DFT results

## Ge2Si(001) (space group No. 15), 6.5 Å film, hydrogen-capped
r²SCAN results
distance between the slab's top and bottom atomic planes, not counting H: 3.962 Å
shortest distance between non-H atoms: 2.346 Å

## Hf3Ti2N5 (space group C2/m), (100) surface, 9.1 Å film
PBE results
average nearest-neighbor distance: 2.092 Å
distance between the top and bottom atomic planes of the slab: 7.845 Å
min. internuclear distance: 2.019 Å

## CTiW(11-20) (space group No. 156), 4.5 Å film
PBE results
surface energy per unit area: 3.18 J m-2

## Al2GaInS6 (space group No. 146)
r²SCAN+D4 results
volume per atom: 18.4 Å^3/atom

## cubic potassium manganese fluoride
PBE results
theoretical widest DOS gap near the Fermi level E_F: 2.502 eV
theoretical E_gap (HOMO-LUMO): 2.502 eV

## cubic boron arsenide(110) (space group No. 216), 15.3 Å film
PBE+D3(BJ) results
EA: 4.57 eV

## AsGa2N(010) (space group No. 8), 5.3 Å film
PBEsol results
ionization energy: 5.37 eV

## CaMgF4 (space group Cmmm)
LAK results
theoretical widest DOS gap near the Fermi level E_F: 7.207 eV
theoretical E_gap (HOMO-LUMO): 7.207 eV

## Li3NbS4 (space group No. 215), Ga dopant on a Li site, 8.33% Ga
r²SCAN results
average bond length at the dopant site (4 nearest neighbors): 2.623 Å
relative change in volume per atom: 3.458 %

## 4H-zinc selenide(10-10) (space group No. 186), 6.9 Å film
r²SCAN results
theoretical bandgap: 2.09 eV
observed: bulk ZnSe (sphalerite, F-43m): band gap 2.58 eV (at Γ)

## Al2BiLaO6 (space group No. 121), neutral La vacancy, 40-atom cell
PBE+D3(BJ) results
theoretical widest DOS gap near the Fermi level E_F: 2.523 eV
theoretical E_gap (HOMO-LUMO): 0.000 eV

## Al8CoCu4NiPt2 (space group No. 42)
MACE-MPA-0 (machine-learned potential) results
ΔE_f: -0.49 eV atom⁻¹